DFT results

Q: What does DFT-PBEsol give for the (10-10) face of hexagonal AuYbSb (#186) (12.1-Å-thick slab) (remark: doubtful: the average over energy may be far from the value at the Fermi level itself, and can even change the other way)?
A: The average DOS within approximately ±0.2 eV of the Fermi level is 3.221 states/eV per atom.

Q: What does DFT-r2SCAN give for the (11-20) face of rhombohedral IrLaAs2 (#166) (10.2-Å-thick slab)?
A: The average DOS within approximately ±0.2 eV of the Fermi level is 0.425 states/eV per atom.

Q: What does DFT-PBEsol give for a neutral N interstitial in BaYCo4P4 (P4/mmm) (40-atom cell)?
A: The average DOS within approximately ±0.4 eV of the Fermi level is 0.691 states/eV per atom, the spin polarization P close to the Fermi level is 7.24 %, the total magnetization of the cell is 3.138 Bohr magnetons and the largest single-site spin moment (m_max) is 0.216 Bohr magnetons.

Q: What does PET-OMAD-S (machine-learned potential) give for the neutral zinc vacancy (site 2 of 3) in orthorhombic Zn5Pd4Sr2 (#69) (supercell size: 33 atoms, reference: pure elements)?
A: The formation enthalpy is 1.34 eV.

Q: What does r2SCAN+SOC give for neutral nitrogen in an interstitial position in monoclinic Zn8Ca3Sr (#8) (supercell size: 36 atoms, reference: pure elements) (remark: doubtful: it includes the strain energy of another functional's geometry)?
A: The formation enthalpy is -0.30 eV.

Task: estimate the DFT-HSE06 result for monoclinic K5CsH4F2 (#12).
Answer: calculated band gap Eg 4.53 eV

Task: estimate the DFT-r2SCAN result for the (110) surface of Sr2OsH6 (Fm-3m) (5.3 Å film).
Answer: conduction band minimum below the vacuum level 1.48 eV

Task: estimate the DFT-r2SCAN result for a rubidium-on-strontium substitution in monoclinic SrGe2O5 (#15) (1 out of 4).
Answer: total magnetization of the cell 1 Bohr magnetons and largest single-site spin moment (m_max) 0.672 Bohr magnetons

Task: estimate the DFT-HSE06 result for the (100) face of tetragonal MnSc2Ge2 (#127) (9.8-Å-thick slab) (remark: not the ground state).
Answer: work function φ 3.30 eV

Q: What does DFT-HSE06 give for trigonal Cs2SeO3 (cesium selenite) (#164)?
A: The E_f is -1.49 eV per atom.

Task: estimate the vdW-DF-cx result for tetragonal AlPdCaSi2 (#119).
Answer: average DOS within approximately ±0.4 eV of the Fermi level 0.212 states/eV per atom

Task: estimate the DFT-PBEsol result for the (001) face of monoclinic Ir6MnTi5 (#10) (13.2-Å-thick slab) (remark: not the ground state).
Answer: net magnetization 0.27 μB per atom

Q: What does r2SCAN+rVV10 give for a sheet of monoclinic PbGe2Br6 (#12) (3-layer stack)?
A: The effective mass of electrons is 0.31 m_0.

Task: estimate the HSEsol result for the (100) face of orthorhombic AlZnNO (#29) (11.0-Å-thick slab).
Answer: ionization potential (IP) 6.26 eV

Q: What does mTASK give for a (010) film of HCdOF (ca. 11 Å thick, in the ordered crystal's own setting, outermost F sites occupied by Br)?
A: The conduction band minimum below the vacuum level is 3.52 eV.

Q: What does DFT (LDA) give for the (010) surface of Ca2NiCuSn4 (Amm2) (8.7 Å film)?
A: The average DOS within approximately ±0.2 eV of the Fermi level is 0.507 states/eV per atom.